Calculated properties

## pyrochlore Lu$_{2}$Ir$_{2}$O$_{7}$
r²SCAN results
CIE 1976 lightness: 45
a*: -2
CIE b*: -8
C* (CIELAB color): 9

## Al5 Ba2 Zn3 (space group Ibam)
r²SCAN results
CIE 1976 lightness: 79
a*: 2
CIE b*: -2
C* (CIELAB color): 3

## In1 Mg2 Pt1 (space group P6$_{3}$/mmc)
r²SCAN results
CIE 1976 lightness: 80
a*: -6
CIE b*: 9
C* (CIELAB color): 11

## Ga1 Mn1 Nb1 Rh1 (space group F-43m)
r²SCAN results
CIE 1976 lightness: 79
a*: 1
CIE b*: 3
C* (CIELAB color): 3

## Ge1 Ni7 (space group P-6m2)
r²SCAN results
CIE 1976 lightness: 85
a*: -2
CIE b*: 5
C* (CIELAB color): 5

## Sr2NiRh3Sb4 (space group P-4m2)
r²SCAN results
CIE 1976 lightness: 73
a*: 0.00
CIE b*: 10
C* (CIELAB color): 10

## Y3Mg4Cu2 (space group C2/m)
r²SCAN results
CIE 1976 lightness: 82
a*: 0.00
CIE b*: 4
C* (CIELAB color): 4

## Ca2YMg5 (space group I4/mmm)
r²SCAN results
CIE 1976 lightness: 83
a*: 1
CIE b*: 4
C* (CIELAB color): 5

## BaLaTi2O6 (space group P4/mmm)
r²SCAN+U results
CIE 1976 lightness: 39
a*: -5
CIE b*: -5
C* (CIELAB color): 7

## La2Ni3AuGa4 (space group P-4m2)
r²SCAN results
CIE 1976 lightness: 79
a*: 3
CIE b*: 7
C* (CIELAB color): 8

## Cu1 Pt5 Sc4 (space group P4/mmm)
r²SCAN results
CIE 1976 lightness: 72
a*: 0.00
CIE b*: 6
C* (CIELAB color): 6

## Ta5Ru6Rh (space group Immm)
r²SCAN results
CIE 1976 lightness: 80
a*: 0.00
CIE b*: -1
C* (CIELAB color): 1